r2SCAN+rVV10 with HSE06 band edges gives Li(110) in contact with AlN(11−20) an n-type Schottky barrier height of 2.37 eV.
r2SCAN with HSE06 band edges gives the Si(001)–TiSi2 interface, with segregated Ag (remark: this method failed its lab check) an n-type Schottky barrier height of 0.56 eV and a p-type Schottky barrier height of 0.56 eV.
r2SCAN with HSE06 band edges gives the InAlAs2(110)–NiP3 interface (remark: this method failed its lab check) an n-type Schottky barrier height of 0.70 eV and a p-type Schottky barrier height of 0.66 eV.
r2SCAN with hybrid band edges predicts that amorphous Ga0.7In0.3O1.09N0.27 on GaN (remark: a learned potential made the glass; this method failed a lab check: barrier for electrons) has a conduction band discontinuity ΔE_c (positive if higher in the insulator) of -0.729 eV.
r2SCAN+rVV10 with HSE06 band edges predicts that CsCl-type YAg(110) on trigonal CaCd2Sb2(0001) (remark: this method failed a lab check: a barrier's change between two metals on one substrate) has an n-type Schottky barrier height of 0.47 eV and a p-type Schottky barrier height of 0.11 eV.
r2SCAN+rVV10 with HSE06 band edges gives hexagonal AuSn(10-11) on cubic spinel ZnAl2S4(110) (remark: this method failed a lab check: a barrier's change between two metals on one substrate) an n-type Schottky barrier height of 0.95 eV and a p-type Schottky barrier height of 2.47 eV.
r2SCAN meta-GGA gives bismuth replacing silicon at the interface between CoSi2(001) and Si(001), with half a layer of cobalt (2D concentration of 1.69×10¹⁴ atoms per cm²) (remark: an idealized interface; this method failed its lab check) a Schottky barrier height for electrons, φ_Bn of 0.57 eV and a p-type Schottky barrier height of 0.21 eV.
r2SCAN with HSE06 band edges predicts that the GaAs(110)–PtGe2 interface (remark: this method failed a lab check: a barrier's change between two contacts on one III–V crystal; this method failed a lab check: a barrier's change between two nitrides or other such compounds on Si or Ge) has an n-type Schottky barrier height of 1.05 eV and a p-type Schottky barrier height of 0.18 eV.